TbNi2Al3 (P6/mmm): theory against experiment

Lattice constant c. Calculations give 4.073 Å with DFT (PBE). Experiment gives 3.972 Å (HoNi2.6Ga2.4 type).

Lattice constant a. Calculations give 9.026 Å with DFT (PBE). Experiment gives 8.93 Å (HoNi2.6Ga2.4 type).